DFT results

Q: What does GGA-PBEsol give for the (331) Cu2 Er1 In1 surface [Fm-3m]?
A: The work function φ is 3.53 eV.

Task: estimate the r2SCAN+rVV10 result for the (103) La4 O1 Zn2 surface [I4/mmm].
Answer: work function φ 2.56 eV

Q: What does r²SCAN give for the (100) gold diantimonide surface [Pa-3]?
A: The work function φ is 4.56 eV.

Q: What does r²SCAN give for the (101) Fe1 Zn1 surface [P4/mmm]?
A: The work function φ is 4.71 eV.

Task: estimate the r²SCAN result for the (112) Ga4 La1 Mg2 surface [Immm].
Answer: work function φ 3.90 eV

Task: estimate the r²SCAN result for the (110) Ga1 Ru2 Tc1 surface [Fm-3m].
Answer: work function φ 4.74 eV

Q: What does r²SCAN give for the (120) B11 Ta8 surface [Imm2]?
A: The work function φ is 4.32 eV.

Task: estimate the r²SCAN result for the (101) L10 TiGa surface.
Answer: work function φ 4.36 eV

Task: estimate the r²SCAN result for the (110) As1 Ge1 W1 surface [C2/m].
Answer: work function φ 4.97 eV

Q: What does r²SCAN give for the (301) Nb8 Re1 surface [I4/mmm]?
A: The work function φ is 4.52 eV.

Q: What does r2SCAN+rVV10 give for the (151) surface of Dy5Sb2 [Cmcm]?
A: The work function φ is 3.42 eV.

Task: estimate the r²SCAN result for the (010) Os1 Pt2 Th3 surface [Pnma].
Answer: work function φ 3.55 eV